{"compound": "MoAl₄C₃", "space_group": "P1̄, #2", "method": "r2SCAN meta-GGA", "remark": "the magnetic order is undecided", "maximum atomic magnetic moment μ_max [μB]": 0.28, "magnetic polarization J [T]": 0.02, "Fermi-level spin polarization magnitude [%]": 7, "energy gain of the FM state over the most stable alternative spin configuration [meV per magnetic atom]": 0.0}
{"compound": "Li₄O₃", "space_group": "R3m, #160", "method": "r2SCAN meta-GGA", "maximum atomic magnetic moment μ_max [μB]": 0.33, "magnetic polarization J [T]": 0.02, "Fermi-level spin polarization magnitude [%]": 21}